| Compound | Case | Functional | Remark | Log10 of the zero-point-corrected reverse rate per second (at 125 °C) | Log10 of the zero-point-corrected reverse rate per second (at 400 °C) |
|---|---|---|---|---|---|
| Ge dangling bond back-bonded to two Ge and one O near the GeO2/Ge(001) interface | 0.9 Å into the Ge from interface 1, total charge 0, reaction: among the atoms of Ge-H + HCl, a step that breaks Ge-H and O-H and forms Ge-Cl and H-H | RPBE + transition-state theory with a kT/h prefactor | one path at one site in one model; a more direct path may be much lower; the products have a lower arrangement; not checked against measurements | 10.4 | 11.6 |
| SiO2 on Si0.75Ge0.25(110) strained to the silicon lattice | Si dangling bond (backed by three Si, a centre of the Pb family) near the interface, 0.7 Å into the Si0.75Ge0.25 from interface 2, total charge 0, reaction: Si• + H2O → Si-OH + H | HISS + transition-state theory with a kT/h prefactor | one path at one site in one model; the bonds that change differ from those named; the released atom ends up bonded, not free; the products have a lower arrangement; not checked against measurements | 5.3 | 8.7 |
| oxygen vacancy (V_O) close to the interface between amorphous Al2O3 and amorphous SiO2 | 2.6 Å into the amorphous Al2O3 from interface 1, total charge 0, reaction: the O vacancy + H2 → 2 H on its cations | r2SCAN + transition-state theory with a kT/h prefactor | one path at one site in one model; not checked against measurements | -16.4 | -4.2 |
| an O dangling bond (backed by one Al) near the interface of amorphous Al2O3 on monolayer MoS2 | 0.9 Å into the amorphous Al2O3 from interface 2, total charge 0, reaction: O-H → bare O + H on a nearby anion | HISS + transition-state theory with a kT/h prefactor | one path at one site in one model; the atom ends bonded to another, not bare; a route with other bond changes is lower; not checked against measurements | 9.8 | 11.3 |
| As dangling bond (back-bonds to one As, one Ga and one In) near Al2O3 on In0.5Ga0.5As(001) with an As-terminated surface | 1.4 Å into the In0.5Ga0.5As from interface 2, the lower As-terminated (001) face of In0.5Ga0.5As against Al2O3, total charge 0, reaction: As-H → H in one of that atom's back bonds | HISS + transition-state theory with a kT/h prefactor | one path at one site in one model; the bonds that change differ from those named; not checked against measurements | -7.3 | 1.2 |
| Si3≡Si• dangling bond near the Al2O3/Si(001) interface | 0.5 Å into the Si from interface 2, the lower (001) face of Si against Al2O3, total charge 0, reaction: Si-H + H2O → Si-OH + H2 | HISS + transition-state theory with a kT/h prefactor | one path at one site in one model; not checked against measurements | -16.5 | -4.2 |
| oxygen vacancy (V_O) close to the interface between amorphous Hf0.5Zr0.5O2 and amorphous SiO2 | 1.2 Å into the amorphous Hf0.5Zr0.5O2 from interface 1, total charge 0, reaction: the O vacancy + H2 → 2 H on its cations | HSE06 + transition-state theory with a kT/h prefactor | one path at one site in one model; may include a change elsewhere in the stack; not checked against measurements | -11.3 | -1.2 |
| a regular O atom near the interface of amorphous SiO2 on rutile SnO2(101) | 0.3 Å into the rutile SnO2 from interface 1, total charge +1, reaction: O-H → H on another O, sought towards the channel's middle | HSE06 + transition-state theory with a kT/h prefactor | one path at one site in one model; not checked against measurements | -0.4 | 5.3 |
| an O vacancy near the interface of La-doped HfO2/SiO2 on Si(001) | 4.8 Å into the amorphous HfO2 from interface 2, the first interface of SiO2 with HfO2, total charge 0, reaction: the O vacancy + H2 → 2 H on its cations | HSE06 + transition-state theory with a kT/h prefactor | one path at one site in one model; not checked against measurements | -16.7 | -4.4 |
| a regular O atom near the interface of Si4O5N2 on Si(001) | 0.6 Å into the Si from interface 2, total charge +1, reaction: H in a bond of the channel → H on the interface's O | r2SCAN + transition-state theory with a kT/h prefactor | one path at one site in one model; an end point may not be fully relaxed; not checked against measurements | -2.7 | 3.9 |